Computed values

Task: estimate the r²SCAN result for an ordered substitutional alloy with Zr occupying 1/16 of the W sites in tungsten (W) (space group Im-3m, no. 229) (uncharged W<sub>15</sub>Zr ordered cell, symmetry Pm-3m, pulled along [100] under uniaxial stress).
Answer: transverse strain perpendicular to the loading direction and to [010] at 15% tensile strain -4.2 %, transverse strain perpendicular to the loading direction and to [010] at 17.5% tensile strain -5.1 % and transverse strain perpendicular to the loading direction and to [010] at 20% tensile strain -5.9 %

Q: What does r²SCAN give for ZrO2 (space group P42/nmc) (tetragonal structure, in tension along [110], other stresses relaxed) (remark: past the first instability in r2SCAN)?
A: The lateral strain in the [001] direction at 35% elongation is 8.9 %, the lateral strain in the [001] direction at 37.5% elongation is 10.2 %, the lateral strain in the [001] direction at 40% elongation is 11.5 %, the lateral strain in the [001] direction at 42.5% elongation is 12.6 %, the lateral strain in the [001] direction at 45% elongation is 13.8 % and the lateral strain in the [001] direction at 47.5% elongation is 14.1 %.